| Formula | Space group | Method | Result |
|---|---|---|---|
| MoTeO6 | R-3 | r2SCAN | elastic tensor component C$_{11}$ 191 GPa; elastic tensor component C$_{12}$ -55.7 GPa; elastic tensor component C$_{13}$ 63.4 GPa; elastic tensor component C$_{33}$ 275 GPa; elastic tensor component C$_{44}$ 144 GPa; elastic tensor component C$_{14}$ -64.2 GPa |
| B$_{12}$ClH$_{12}$K$_3$ | R$\bar{3}$m, #166 | r2SCAN | average atomic basin volume of potassium from Bader analysis 22.0 Å^3; average atomic basin volume of boron from Bader analysis 6.6 Å^3; average atomic basin volume of hydrogen from Bader analysis 10.5 Å^3; average atomic basin volume of chlorine from Bader analysis 38.7 Å^3 |
| CaSn$_6$Ta$_6$ | P6/mmm, #191 | r2SCAN | atomic volume 21.4 Å³/atom |
| Br$_5$ClCs$_2$Sn | I4mm, #107 | r2SCAN+rVV10 | m$_e$* in the ab plane 0.39 m0; electron effective mass along c 0.44 m0 |
| CFe$_6$W$_6$ | Fd$\bar{3}$m, #227 | r2SCAN | closest W–C contact distance 2.15 Å; Fe–Fe nearest-neighbor distance 2.37 Å |
| C$_4$RuSc$_3$ | C2/m, #12 | r2SCAN | Sc 3d orbital occupancy per atom 1.8; centre of gravity of the occupied Sc 3d states with respect to the Fermi energy -3.16 eV; Ru 4d orbital occupancy per atom 7.1; centre of gravity of the occupied Ru 4d states with respect to the Fermi energy -2.89 eV; C 2p orbital occupancy per atom 3.3; centre of gravity of the occupied C 2p states with respect to the Fermi energy -4.68 eV |
| C$_8$H$_{16}$Au$_2$N$_8$Pt | P$\bar{1}$, #2 | r2SCAN+rVV10 | ΔE$_f$ -0.06 eV/atom |
| C12H14N2O3S | P-1 | r2SCAN+rVV10 | closest H–N contact distance 1.02 Å; closest C–H contact distance 1.08 Å; closest C–N contact distance 1.32 Å; C–C nearest-neighbor distance 1.38 Å; closest O–S contact distance 1.43 Å; closest C–O contact distance 1.46 Å |